Calculated properties

r2SCAN+rVV10 gives the reaction C10H23Si* + H2 → C10H24Si + H* at a full inhibitor layer of (dimethylamino)dimethyl(octyl)silane (bound by SiMe2(nOct)(NMe2) + H* → SiC10H23* + C2H7N; 2.8 per nm²) on non-crystalline SiO2 with 4.1 surface OH groups per square nanometer (A = 1.45 nm² per cell) (remark: crowded by its periodic images; one patch of a glass that a learned potential made; the reference surface relaxed to a lower form; the slab has a lower form) a d_TS(Si–H) of the bond formed in the reaction of 1.74 Å, a d_TS(H–O) of the bond formed in the reaction of 1.22 Å, an interatomic H–H distance at the TS for a bond that breaks of 0.98 Å, a d_TS(Si–O) of the bond cleaved in the reaction of 2.13 Å, a lower bound on ν_imag of the transition state of 1069 cm-1 and a zero-point correction to the TS energy referenced to the separated reactants of 0.10 eV.

r2SCAN+rVV10 gives the reaction C6H15Si* + H2 → C6H16Si + H* at a full inhibitor layer of butyl(dimethylamino)dimethylsilane (bound by SiMe2(nBu)(NMe2) + H* → SiC6H15* + C2H7N; 2.7 per nm²) on non-crystalline Al2O3 with 7.2 surface OH groups per square nanometer (A = 1.11 nm² per cell) (remark: one patch of a glass that a learned potential made; the slab has a lower form) a d_TS(Si–H) of the bond formed in the reaction of 1.76 Å, a d_TS(H–O) of the bond formed in the reaction of 1.10 Å, an interatomic H–H distance at the TS for a bond that breaks of 1.19 Å, a d_TS(Si–O) of the bond cleaved in the reaction of 1.82 Å and a lower bound on ν_imag of the transition state of 820 cm-1.